| formula | space group | system | functional | remark | result |
|---|---|---|---|---|---|
| 4H-SiC | - | Ir interstitial defect, 4H polytype, charge 0, spin 1/2, about C1 symmetry, nucleus: Si with 4 C at 1.80 to 1.89 Å, 5.38 Å from the atom with the most spin | PBEsol on HSE06 geometries | - | site spin magnetisation (Voronoi-cell integration) 0.007 electrons |
| dissociation of adsorbed RuH2(PF3)2 into adsorbed RuH(PF3)2 and H on the Al/Ru-terminated RuAl(110) surface | - | - | optB88-vdW//rev-vdW-DF2 | the same calculation in rev-vdW-DF2 missed its lab check; a bond is so stretched that an adsorbate may be little more than its pieces; a ligand is bound by another atom than usual | forward activation barrier from the adsorbed reactant 0.38 eV |
| gas-phase dissociative ionization e⁻ + TiF2(NMe2) → TiF2 + NMe2⁺ (rearranged) + 2 e⁻ | - | - | r2SCAN-D4//ωB97X-D3(BJ) | not checked against measurements | E_th (thermochemical, 0 K) 9.65 eV |
| α-cristobalite SiO2(101) with 4.9 single silanols per nm² | - | reaction O-Ni(acac)* + H2O → O-Ni(OH)* + Hacac (co-reactant's ligand exchange; following O-H* + Ni(acac)2 → O-Ni(acac)* + Hacac; the grafted Ni is bonded to one O and one OH of the surface), 1.63 nm² cell | r2SCAN+rVV10 | the saddle may be that of another motion | transition-state interatomic distance of the Ni–O bond broken in the reaction, larger of two values 2.12 angstrom; lower limit of the transition-state imaginary frequency 311 cm^-1 |
| cubic diamond (C) | - | O–vacancy pair, net spin 1 μB at charge +1 and 2 μB at charge 0 | HISS | may be a broken-symmetry spin state; this method missed its lab check | trap level E_t − E_v (+/0) 2.17 eV; trap depth E_c − E_t (+/0) 3.85 eV |
| C2H2 adsorbed on CsCl-type RuSi(110), Ru/Si termination, Si precoverage 14.4 nm⁻² | - | 0.97 nm² cell | r2SCAN+rVV10//rev-vdW-DF2 | the same calculation in rev-vdW-DF2 missed its lab check on clean surfaces; the surface itself rearranges; an adsorbed state may be short-lived | ΔE_ads (negative for stable adsorption) -2.63 eV; ΔΔE_ads vs. clean surface (positive = weaker binding) -0.54 eV |
| wurtzite AlN | P63mc | Y on Al's site, net spin 1 μB at charge +1 and 0 μB at charge 0 | HISS | this method missed its lab check | trap level E_t − E_v (+/0) 0.49 eV; trap depth E_c − E_t (+/0) 6.13 eV |
| an extra He atom in amorphous WSi2 | - | in one cell, at the highest saddle of the easiest endless path, with nearby atoms W 2.05, Si 2.21, Si 2.36 Å away | DFT-r2SCAN | a learned potential made the glass | partial charge on helium from Bader analysis -0.12 e; approximate partial volume of He 6.8 Å^3; greatest distance moved by a host atom (one of the silicon atoms) 1.31 angstrom |
| HfSiO4 | #141 | pair made of an Al dopant on a Si site and the O vacancy, in its lowest form at each charge | DFT-HSE06 | the supercell may bias an open shell's anisotropy; not checked against measurements | formation energy relative to the unstrained crystal at -1.5% hydrostatic volume strain, defect charge 0 28 meV; formation energy relative to the unstrained crystal at +1.5% hydrostatic volume strain, defect charge 0 -40 meV; strain-induced shift in formation energy under -2% in-plane biaxial strain on (001), charge state q = 0 -45 meV; strain-induced shift in formation energy under +2% in-plane biaxial strain on (001), charge state q = 0 -12 meV; change in defect formation energy at -1% strain under uniaxial stress along [100] for charge state 0, most favorable orientation -11 meV; change in defect formation energy at +1% strain under uniaxial stress along [100] for charge state 0, most favorable orientation -10 meV |
| amorphous Ga2O3 | - | H atom (neighbours Ga at 1.70 Å (which has 4 O), Ga at 1.71 Å (2 O); nearest O at 2.37 and 2.58 Å) at an O vacancy holding one H (charge 0; as H on metal; the missing O was bonded to 3 Ga; nearest metals Ga at 1.9 Å, Ga at 2.2 Å, Ga at 2.3 Å, Ga at 3.0 Å and Ga at 3.5 Å) | HSE06 on r2SCAN geometries | not checked against measurements; a learned potential made the glass; this form is never the stable one in HSE06 | ¹H isotropic hyperfine coupling constant 93 MHz; principal value of A(¹H) with the smallest magnitude 88.0 MHz; intermediate-magnitude principal value of the ¹H hyperfine tensor 90.0 MHz; ¹H hyperfine coupling tensor principal component (largest in magnitude) 102 MHz |
| elementary step SiH2I2* → SiHI2* + H* on CoSi2(111) (Si termination) with acac pre-adsorbed at 3.4 per nm² | - | 1.49 nm² cell, acac: acetylacetonate | RPBE//rev-vdW-DF2 | the layer has a lower arrangement that the search missed; the surface itself rearranges; counts from the reactant's rearranged layer; the top may be too high, as its layer is in a higher form than the reactant's | E_a,app (from the gas-phase reactant) 2.38 eV |
| clean (111) surface of iridium | - | C atom (in C7H9; bonded to 3 C, and to Ir of the surface) of the adsorbed product of the step Ru(EtCp)2 → Ru(EtCp)* + EtCp*, coverage 0.98 per nm² | PBEsol ΔSCF on r2SCAN+rVV10 geometries | its lab check passed, but had no case like this; the product may have lower forms | E_B(C 1s) (E_F = 0, calibrated to one experimental line) 284.50 eV |
| Ta(CH3)2(NH2)Cl2* → Ta(CH3)2(NH)Cl2* + H* on the N-terminated ε-TaN(10-11) surface | - | - | harmonic transition-state theory on rev-vdW-DF2 | this method missed its lab check on barriers; a bond is so stretched that an adsorbate may be little more than its pieces; the barrier may be far too high, as the path may not begin at the reactant's lowest pose | log10(k_f/s⁻¹) at 200 °C 1.4; log10(k_f/s⁻¹) at 300 °C 3.8; log10(k_f/s⁻¹) at 400 °C 5.4 |
| hydroxylated anatase TiO2(001) slab with 4.7 terminally bound OH per nm² of surface | - | surface O atom (bonded to 2 Ti, and to Hf of the adsorbate; 1.4 Å below the adsorbate-free surface's top heavy atom; one of 2 alike) beside intact adsorbed HfF4, coverage 0.78 per nm² | r2SCAN on r2SCAN+rVV10 geometries | the real surface's full reconstruction is left out | ground-state Bader charge of O -1.20 e; O Bader charge (core-hole state, incl. hole charge) -0.76 e; initial-state O 1s CLS range over like atoms (max − min) 0.20 eV |
| (110) face of bare tantalum | - | ordered monolayer of the carboxylic acid C8H8O2 (R-COOH → RCOO* + ½ H2, R = benzyl), 5.21 molecules per nm², 2 per cell | optB88-vdW on rev-vdW-DF2 geometries | not checked against measurements; a carboxylate has bent over, and binds through its carbon too | energy change per molecule on reaction of the gas with the uncoated surface (negative if energy is released) -3.38 eV |
| amorphous In-Ga-Zn-O (In:Ga:Zn = 3:2:1) | - | H atom (of a hydroxyl; nearest O at 0.979 and 1.97 Å; its O has Ga at 2.07 Å (which has 4 O), In at 2.20 Å (6 O), In at 2.26 Å (7 O)) at interstitial H (charge -1; as a hydroxyl; nearest metals Ga at 2.6 Å, Ga at 2.6 Å, In at 2.6 Å, Ga at 2.6 Å and In at 2.7 Å) | LAK on r2SCAN geometries | such values missed their lab check, which had only other elements; a learned potential made the glass; it may ionize in a larger cell; metals trap two of the electrons, and in HSE06 such forms are almost never as stable as charge +1 | quadrupolar coupling C_Q(²H) 0.253 MHz; asymmetry parameter η of the electric field gradient tensor 0.04 |
| NbSi2 | #180 | freestanding nanowire (growth direction [2-1-10], diameter 1.08 nm), 30 atoms per repeat, as Nb10Si20 | DFT-r2SCAN | partly reconstructed from the ideal cut; magnetic here, unlike the bulk, perhaps spuriously | mean change in bond length after relaxation, relative to the as-cut structure -1.4 %; greatest width of the nanowire between atomic centres 10.4 angstrom |
| amorphous In-Ga-Zn-O (In:Ga:Zn = 1:4:1) | - | Ga atom (bonded to 4 O at 1.82 to 1.88 Å) (the highest in coupling of 3 such), defect-free, quenched sample 3 | HSE06 on r2SCAN geometries | such values missed their lab check; a learned potential made the glass | ⁷¹Ga quadrupolar coupling constant C_Q 21.6 MHz |
| GaAs | - | pair made of a Se dopant on an As site and the As vacancy, net spin 1 μB at charge -1 and 0 μB at charge -2, in a metastable form at charge -1 | DFT-HSE06 | one charge is never the lowest (negative U); the same atoms are lower as another defect; it has rearranged away from the named sites; such barriers missed their lab check, and real ones can be far lower | classical barrier for electron capture at charge state -1 (configuration-coordinate diagram) 0.20 eV; ΔE_b for e⁻ capture (Marcus), initial charge state -1 0.49 eV; Marcus barrier for hole capture in charge state -2 0.30 eV |
| amorphous In-Ga oxide (In:Ga = 1:1) | - | O atom (neighbours Ga at 1.83 Å (which has 4 O), In at 2.03 Å (5 O), In at 2.24 Å (6 O)), defect-free, quenched sample 5, 1 eV broadening, energy scale calibrated to ZnO's measured peak | r2SCAN with a full core hole | such values missed their lab check; a learned potential made the glass | O K-edge onset energy (σ = 0.25 Mb) 531.62 eV; absorption-weighted mean photon energy ⟨E⟩ at the O K edge from 528 to 548 eV 538.36 eV; oxygen K-edge absorption peak energy (1st of 2 peaks) 534.6 eV; photon energy of O K-edge absorption peak 2 of 2 541.3 eV |
| wurtzite GaN | P63mc | Mg on Ga's site next to Si on Ga's site, charge 0, C1 symmetry, local vibrational mode: the highest of 9, mainly a stretch of N-Si | HSE06 at r2SCAN's lattice | - | ω_harm 842 cm^-1 |
| InGaZnO4 (amorphous) | - | O atom (bonded to 1 In, 1 Ga and 1 Zn; 3.06 Å from the defect) at an O vacancy with one H 3.5 Å away (charge -1; as H on metal; the missing O was bonded to 3 In and 1 Ga; the metals nearest to the vacant site are In at 1.6 Å, In at 1.8 Å, In at 2.2 Å, Zn at 3.5 Å and Ga at 3.6 Å) | HSE06 on r2SCAN geometries | such values missed their lab check; a learned potential made the glass; metals trap two of the electrons, and in HSE06 such forms are almost never as stable as charge +1; the sign means little, as η is near 1 | ¹⁷O QCC (C_Q) 5.10 MHz |
| hexagonal InN (P63mc) in which Ge substitutes for 1.39% of the In (dopant concentration 4.5×10²⁰ cm⁻³) | - | periodic array of neutral dopants, at the undoped r2SCAN lattice, no spin-orbit coupling | TASK on r2SCAN geometries | the same calculation in HSE06 missed its lab check | Burstein–Moss shift ΔE_BM (undoped host, rigid bands, same electron concentration) 1.279 eV; optical mass for the same number of electrons added to the frozen bands of the undoped host 0.308 m_0; rigid-band unscreened plasma energy of the pristine host at equal electron density 1.41 eV |
| Cu2O | Pn-3m | K migration by the interstitial mechanism, path: the lowest for long-range travel, charge +1 | DFT-PBEsol | a rival form or path lies close; not checked against measurements | lowest principal value of the elastic dipole difference, saddle point minus orientation-averaged ground state (positive = expansive) -12.7 eV; intermediate principal value of the saddle-point elastic dipole tensor relative to the orientation-averaged ground state (positive = expansive) -12.2 eV; ΔP_max, largest principal elastic dipole of the transition state after subtracting the orientation-averaged ground-state dipole (positive for dilatation of the crystal) -4.3 eV |